First-principles data

When orthorhombic CaAuGe (calcium gold germanide) (Pnma) is calculated with r2SCAN, with faces that a learned potential relaxed and DFT didn't, the E_form of a 5 nm particle from MLFF-relaxed slabs not re-relaxed in DFT is -0.608 eV per atom.